Calculated properties

Q: What does DFT (PBE) give for ZrCoSi2 (Cmcm)?
A: The formation energy per atom is -0.73 eV/atom.

Q: What does r2SCAN meta-GGA give for gamma-Be2(BO3)F?
A: The formation energy per atom is -3.01 eV/atom.

Task: estimate the r²SCAN+rVV10 result for ordered Cs0.5Na0.5ScS2 (R-3m).
Answer: formation energy per atom -2.00 eV/atom

Q: What does r2SCAN meta-GGA give for BeP2O6 (beryllium metaphosphate) (P43212)?
A: The formation energy per atom is -2.48 eV/atom.

Q: What does r2SCAN meta-GGA give for polarite (PdBi)?
A: The formation energy per atom is -0.26 eV/atom.

Q: What does r2SCAN meta-GGA give for NbRe2Al (Fm-3m)?
A: The formation energy per atom is -0.23 eV/atom.

Task: estimate the r²SCAN+rVV10 result for PtAuSe3 (P2/m).
Answer: formation energy per atom -0.26 eV/atom

Task: estimate the DFT (PBE) result for LiAgAl2S4 (Pc).
Answer: formation energy per atom -1.03 eV/atom

Q: What does r2SCAN meta-GGA give for NbF4 (I4/mmm)?
A: The formation energy per atom is -3.23 eV/atom.

Task: estimate the r²SCAN+U result for FeAuF6 (I4/m).
Answer: formation energy per atom -1.79 eV/atom

Q: What does r2SCAN meta-GGA give for Ba2SrCa4Hg (P4/mmm)?
A: The formation energy per atom is -0.14 eV/atom.

Task: estimate the optB86b-vdW result for rock salt cesium chloride (Fm-3m).
Answer: formation energy per atom -2.18 eV/atom
When CsCl (Pm-3m) is measured, the formation enthalpy is -443.04 kJ/mol (298 K).